Q: What does PBEsol ΔSCF on r2SCAN+rVV10 geometries give for a surface Ir atom (bonded to O and 9 Ir, and to Cl of the adsorbate; 1.2 Å below the adsorbate-free surface's top heavy atom; one of 3 alike) beside reacted ClF3 (split into Cl (on Ir) and 3 × F (on Ir)) on (2×2)-O_fcc/Ir(111) at θ_O = 0.25 (adsorbate coverage of 0.98 per nm²) (remark: its lab check passed, but had no case like this; other products may be lower)?
A: The BE(Ir 4f7/2) relative to the Fermi edge with single-line experimental calibration is 60.81 eV and the binding energy offset of the iridium 4f7/2 photoemission peak from the substrate's own peak is 0.00 eV.